DFT results

Formula  Space group  Case  Functional  Remark  Result
CH2CN* → CHCN* + H* on N/Ti-terminated TiN(100)  -  -  r2SCAN+rVV10//rev-vdW-DF2  the same calculation in rev-vdW-DF2 missed its lab check  activation energy from the adsorbed reactant 1.79 eV
Si-N bond breaking by H2O (H2SO4-assisted, aqueous, Si3N4 cluster model Si(NH2)3-NH2)  -  1 M pre-complexed etchant, +3 explicit H2O, associative route  r2SCAN-D4/SMD//B3LYP-D4  this method missed its lab check  G_rel of the reactant complex (RC) at 25 °C, with the infinitely separated reactants set to zero -46.8 kJ/mol; ΔG‡(TS1) vs. separated reactants (Si–O formation, 25 °C) -35.4 kJ/mol; Gibbs free energy of the first intermediate (adduct) relative to the separated reactants at 25 °C -79.0 kJ/mol; ΔG of the second intermediate vs. separated reactants (adduct, 25 °C) -106.8 kJ/mol; Gibbs free energy of TS3 (2 H transfers) relative to the separated reactants at 25 °C -105.2 kJ/mol; ΔG(INT3, adduct) vs. separated reactants at 25 °C -127.4 kJ/mol
amorphous Ga-Zn oxide (Ga:Zn = 1:5)  -  O atom (bonded to 2 Ga and 1 Zn; 2.94 Å from the defect) at an O vacancy holding two H (charge 0; as two H on metals; the missing O was bonded to 2 Ga and 1 Zn; nearest metals Ga at 1.7 Å, Zn at 1.9 Å, Ga at 2.9 Å, Zn at 3.4 Å and Zn at 3.6 Å)  r2SCAN  not checked against measurements; a learned potential made the glass; includes a lasting rearrangement of the glass; with the core hole its sign may differ  initial-state oxygen 1s core-electron binding energy minus its mean value in the film without defects 0.06 eV; O 1s BE shift (initial state only, same atom, defective minus pristine) -0.12 eV
pseudomorphic silver on a bare TaC (100) surface  -  3 atomic layers thick  r2SCAN+rVV10  -  electronic work function (EWF) 4.17 eV; shortest distance between the first layer and substrate C atoms 2.25 Å; net Bader charge per atom of the first layer -0.01 e; size of the outermost atomic layer's Hirshfeld spin moment, per atom 0.00 Bohr magnetons; d-band center (εd) of the topmost layer relative to EF -4.25 eV
the gas-phase dissociative ionization e⁻ + Ge(OH)(dmap) → Ge(OH) + dmap⁺ (rearranged) + 2 e⁻  -  dmap: 1-dimethylamino-2-propoxo  PBE0-D3(BJ)//ωB97X-D3(BJ)  not checked against measurements  0 K thermochemical threshold energy 9.20 eV
Cu(111) (clean surface)  -  ordered monolayer of the phosphonic acid C11H25O3P (R-PO(OH)2 → RPO3H* + ½ H2, R = undecyl), 5.21 molecules per square nanometre, with 2 in the computational cell  optB88-vdW on rev-vdW-DF2 geometries  this kind of calculation missed its lab check; such changes were mostly too negative; noisy by about 0.05 eV  ΔΦ -1.05 eV
fluorinated anatase TiO2(101), with 10.3 F per nm²  -  reaction Ti* + 4 F* + 2 Sn(acac)2(g) → Ti vacancy + TiF2(acac)2(g) + 2 SnF(acac)(g) at a top Ti atom (originally bonded to 4 O and 2 F), 1.16 nm² cell  HSE06-D3(BJ)//r2SCAN+rVV10  r2SCAN+rVV10 missed its lab check on which materials etch  overall reaction energy, normalised to the number of atoms removed 3.13 eV
amorphous SiO2 with 1.4 free OH per nm²  -  etch step (*O)3Si(OH) + H2O(g) → (*O)2Si(OH)2 + *OH (H2O breaking the Si-O back bond, with a neighbouring group of the surface as the proton's relay), at the Si that starts bonded to O at 1.62, O at 1.64, O at 1.64 and O at 1.66 Å, whose 1.64 Å bond breaks, 1.45 nm² cell  r2SCAN+rVV10  one patch of a glass that a learned potential made; one site of one small amorphous model; other bonds change too; the product has a lower form; the surface is metastable, as it has a lower form  calculated thin-slab band gap including surface states with the products adsorbed 5.88 eV
CdTe  F-43m, #216  coherent twin boundary with (111) as the twin plane, rotation-type twin, normal tensile strain ε⊥ = 3%, enthalpy at the fixed stress of that strain  r2SCAN  -  dilatation normal to the fault plane 0.007 Å; change in electron potential energy across the fault in the direction of the cation face 0.006 eV
Cu substituting for Sc at the Σ11 (113)[1-10] symmetric tilt grain boundary in L12 Al3Sc  -  1.81 solute atoms per nm²  r2SCAN  -  smallest distance between an copper atom and any aluminum atom 2.50 Å; smallest distance between an copper atom and any scandium atom 2.87 Å; Bader partial charge on the Cu solute -1.13 e; segregation-induced normal expansion of the grain boundary, relative to the undecorated boundary -0.16 Å
gas-phase dissociative electron attachment e⁻ + Ti(OMe)3(SMe) → Ti(OMe)2(SMe)⁻ + OCH3  -  -  ωB97M-V//ωB97X-D3(BJ)  not checked against measurements  0 K thermochemical threshold energy 3.35 eV
β-Si3N4(0001) with 6.0 Si-H and 6.0 NH per nm²  -  -  r2SCAN ΔSCF on r2SCAN+rVV10 geometries  its lab check passed, but had no case like this  BE(Si 2p3/2) relative to E_vac for interior atoms ~3 Å beneath the surface (single-line experimental calibration) 105.62 eV; BE(N 1s) relative to E_vac for interior atoms ~3 Å beneath the surface (single-line experimental calibration) 401.48 eV